First-principles data

## CuAu-I Ga$_{0.5}$Al$_{0.5}$As, Si$_\text{As}$, alloy with an ordered atomic arrangement
DD-RSH-CAM results
remark: may be too deep; this method missed its lab check
acceptor ionization energy (0/-1): 0.29 eV
(0/-1) acceptor level below the conduction band: 1.74 eV

## baddeleyite-type HfO$_{2}$, (Mg$_\text{Hf}$–V$_\text{O}$) defect complex, most stable configuration of each charge state
HSE06 results
remark: its two charges lie on unlike sites or axes; not checked against measurements
(-1/-2) double acceptor level above the valence band: 4.99 eV
∂(ε(-1/-2) − E$_{VBM}$)/∂P: 7 meV/GPa
shift per unit pressure of the (-1/-2) trap depth measured from the conduction band edge, E$_{C}$ − E$_{T}$: -6 meV/GPa

## Si, (Al$_\text{Si}$–V$_\text{Si}$) defect complex, μ$_{tot}$(q = 0) = 1 μB, μ$_{tot}$(q = -1) = 2 μB
HISS results
remark: the spin is unsure; this method missed its lab check
acceptor ionization energy (0/-1): 0.65 eV
(0/-1) acceptor level below the conduction band: 0.77 eV

## Pd on W's site in free-standing monolayer 2H-WSe2
HSE06 results
remark: such values missed their lab check
(-1/-2) double acceptor level above the valence band: 2.29 eV
(-1/-2) double acceptor level below the conduction band: -0.21 eV
charge-state transition energy E(-1/-2) on the absolute vacuum scale: -3.19 eV

## YAl3N4 (Cm), Ta on Al's site, an ordered alloy, on the 2a site with 4 N neighbours at a mean 1.95 Å
DD-RSH-CAM results
remark: spin-orbit coupling matters here, and is left out; less sure for a partly filled d or f shell
(+2/+1) double donor level above the valence band: 3.34 eV
(+2/+1) double donor level below the conduction band: 0.93 eV
(+1/0) donor level above the valence band: 3.81 eV
donor ionization energy (+1/0): 0.46 eV

## an extra Cu atom in amorphous HfAl2O5, mean over cells' lowest sites
r2SCAN+rVV10 on r2SCAN geometries results
remark: not checked against measurements; a learned potential made the glass; a charge between them is left out, as it didn't stay on the guest
(+1/-1) transition level above the valence band: 3.57 eV

## alpha-quartz SiO2 (P3221), Os on Si's site, net spin 1 μB at charge +1 and 0 μB at charge 0
DD-r2SCAN results
remark: the spin is unsure
(+1/0) donor level above the valence band: 4.59 eV
donor ionization energy (+1/0): 5.99 eV

## wurtzite GaN (P63mc), vacancy of Ga, net spin 1 μB at charge -2 and 0 μB at charge -3
HSE06 results
(-2/-3) triple acceptor level above the valence band: 2.21 eV
(-2/-3) triple acceptor level below the conduction band: 1.01 eV

## beta-Si$_{3}$N$_{4}$ (No. 176), (H$_\text{i}$–O$_\text{i}$) defect complex, spin state with total moment 1 μB for defect charge 0 and 0 μB for defect charge -1, metastable form of the defect at charge -1
HSE06 results
remark: one charge is never the lowest (negative U)
acceptor ionization energy (0/-1): 1.31 eV
(0/-1) acceptor level below the conduction band: 4.46 eV

## YAG (Y$_{3}$Al$_{5}$O$_{12}$), Zn$_\text{Y}$
DD-RSH-CAM results
remark: a lower state may be missing; the host's gap may be too wide; this method missed its lab check
(+1/0) donor level above the valence band: 2.08 eV
donor ionization energy (+1/0): 6.01 eV
acceptor ionization energy (0/-1): 2.56 eV
(0/-1) acceptor level below the conduction band: 5.53 eV

## AlSb, C$_\text{Al}$
G₀W₀@r2SCAN + r2SCAN+rVV10 relaxation energies results
remark: spin-orbit coupling matters here, and is left out; not converged with the cell's size; not checked against measurements
(+1/0) donor level above the valence band: 0.80 eV
acceptor ionization energy (0/-1): 1.21 eV

## AlN, Ni$_\text{Al}$, most stable configuration of each charge state
r²SCAN results
remark: not checked against measurements
acceptor ionization energy (0/-1): 2.03 eV
∂(ε(0/-1) − E$_{VBM}$)/∂P: 12 meV/GPa
shift per unit pressure of the (0/-1) trap depth measured from the conduction band edge, E$_{C}$ − E$_{T}$: 30 meV/GPa

## N dopant at the O site of amorphous In-Ga-O with cation ratio In:Ga = 1:1, O site, original bond lengths 2.02 Å (Ga) and 2.09, 2.17, 2.33 Å (In)
r²SCAN results
remark: a learned potential made the glass; not checked against measurements, and a related check on crystals missed; one site in one model
(+1/-1) transition level above the valence band: 0.50 eV

## 3C-SiC (F-43m), Be on C's site
DD-RSH-CAM results
acceptor ionization energy (0/-1): 1.85 eV
(0/-1) acceptor level below the conduction band: 0.59 eV
experimental value: SiC (6H, P63mc): defect level above the valence band 0.6 eV (for Be, acceptor, deep Be centres with adjacent C vacancy), defect level above the valence band 0.4 eV (for Be, acceptor, first level, thermal ionisation)

## diamond (C), Ag$_\text{C}$
r2SCAN with HSE06 band edges results
remark: less sure for a partly filled d or f shell; the host's gap may be too narrow
(+1/0) donor level above the valence band: 1.64 eV
donor ionization energy (+1/0): 3.66 eV
acceptor ionization energy (0/-1): 3.51 eV
(0/-1) acceptor level below the conduction band: 1.79 eV
(-1/-2) double acceptor level above the valence band: 4.54 eV
(-1/-2) double acceptor level below the conduction band: 0.76 eV

## Ta_Mo + H adatom pair in a suspended 2H-MoS$_{2}$ monolayer
r2SCAN+rVV10+SOC results
remark: the same atoms are lower as another defect; such values missed their lab check
acceptor ionization energy (0/-1): 1.93 eV
(0/-1) acceptor level below the conduction band: -0.20 eV
charge-state transition energy E(0/-1) on the absolute vacuum scale: -4.20 eV

## cubic Y2O3 (Ia-3), As on O's site
G₀W₀@r2SCAN + r2SCAN relaxation energies results
remark: an unsure finite-size correction; the host's gap may be too narrow; not converged with the cell's size; not checked against measurements
(+5/+3) transition level above the valence band: 2.03 eV
(+3/+1) transition level above the valence band: 2.27 eV

## ordered In$_{0.75}$Al$_{0.25}$As (No. 215), Ru$_\text{i}$, alloy with an ordered atomic arrangement
G₀W₀@r2SCAN + r2SCAN+rVV10 relaxation energies results
remark: a lower state may be missing; spin-orbit coupling matters here, and is left out; less sure for a partly filled d or f shell; not converged with the cell's size; not checked against measurements
(+2/+1) double donor level above the valence band: 0.50 eV

## Zn2SnO4 (P4122), Bi on Zn's site, on the 4c site with 4 O neighbours at a mean 1.99 Å
DD-RSH-CAM results
remark: spin-orbit coupling matters here, and is left out; the host's gap may be too wide
(+2/+1) double donor level above the valence band: 1.81 eV
(+2/+1) double donor level below the conduction band: 2.97 eV

## ZnO, Sn$_\text{Zn}$
DD-RSH-CAM results
remark: a less sure level; the host's gap may be too wide
(+2/+1) double donor level above the valence band: 3.39 eV
(+2/+1) double donor level below the conduction band: 0.55 eV
(+1/0) donor level above the valence band: 3.72 eV
donor ionization energy (+1/0): 0.22 eV

## monoclinic Ga$_{2}$O$_{3}$, W$_\text{Ga}$, at the Ga site with 6 O neighbors (average distance 2.00 Å), spin moment 1 μB in the +2 charge state and 2 μB in the +1 charge state
r²SCAN results
remark: this method missed its lab check
(+2/+1) double donor level above the valence band: 2.27 eV
(+2/+1) double donor level below the conduction band: 0.76 eV

## polar orthorhombic ZrO$_{2}$, Cu$_\text{Zr}$
HSE06 results
remark: less sure for a partly filled d or f shell; the host's gap may be too narrow; this method missed its lab check
(-2/-3) triple acceptor level above the valence band: 3.86 eV
(-2/-3) triple acceptor level below the conduction band: 1.66 eV

## Ge, Y$_\text{Ge}$
HSE06 results
remark: an unsure finite-size correction; not converged with the cell's size; spin-orbit coupling matters here, and is left out; may be too deep; this method missed its lab check
acceptor ionization energy (0/-1): 0.07 eV
(0/-1) acceptor level below the conduction band: 0.69 eV

## cubic BAs (F-43m), interstitial Ti
G₀W₀@r2SCAN + r2SCAN relaxation energies results
remark: a lower state may be missing; less sure for a partly filled d or f shell; not converged with the cell's size; not checked against measurements
acceptor ionization energy (0/-1): 1.72 eV

## zinc-blende CdS (F-43m), Li on Cd's site
HSE06 results
remark: not checked against measurements
(+1/-1) transition level above the valence band: 0.42 eV
(+1/-1) transition level below the conduction band: 1.69 eV

## interstitial Mg in amorphous Si$_{3}$N$_{4}$, averaged over cells with only the lowest-energy site of each counted
r2SCAN+rVV10 on r2SCAN geometries results
remark: not checked against measurements; a learned potential made the glass; the guest binds to a flaw of the glass in some cells; a charge between them is left out, as it didn't stay on the guest
(+2/0) transition level above the valence band: 1.30 eV

## free-standing 2H-MoSe$_{2}$ monolayer with Ti at the Mo site
HSE06 results
remark: such values missed their lab check
(-1/-2) double acceptor level above the valence band: 1.61 eV
(-1/-2) double acceptor level below the conduction band: 0.36 eV
charge-state transition energy E(-1/-2) on the absolute vacuum scale: -4.11 eV

## interstitial Mo in 42% H a-SiC:H, averaged over cells with only the lowest-energy site of each counted
r²SCAN results
remark: not checked against measurements; the glass is a bond-switching model
(+1/0) donor level above the valence band: 0.79 eV

## an extra Tl atom in organosilicate glass (SiCOH) with two methyl groups to three Si, mean over cells' lowest sites
HSE06 on r2SCAN geometries results
remark: not checked against measurements; the glass is a bond-switching model
(+1/0) donor level above the valence band: 5.33 eV

## hexagonal La$_{2}$O$_{3}$ (No. 164), Gd$_\text{La}$
DD-RSH-CAM results
remark: r2SCAN misplaces the host's 4f levels; the carriers may be the host's own; a charge may not be stable; the host's gap may be too wide
(+2/0) transition level above the valence band: 1.71 eV
(+2/0) transition level below the conduction band: 4.57 eV

## adsorbed fluorine atom on freestanding single-layer arsenene (β phase)
r2SCAN+rVV10 results
remark: depends on the cell's size; such values missed their lab check
(+1/0) donor level above the valence band: 0.45 eV
donor ionization energy (+1/0): 1.47 eV
charge-state transition energy E(+1/0) on the absolute vacuum scale: -5.22 eV

## ordered Ge$_{0.25}$Si$_{0.75}$ (No. 115), Mn$_\text{i}$, alloy with an ordered atomic arrangement
HSE06 results
remark: a lower state may be missing; less sure for a partly filled d or f shell; this method missed its lab check
(+2/+1) double donor level above the valence band: 0.37 eV
(+2/+1) double donor level below the conduction band: 0.55 eV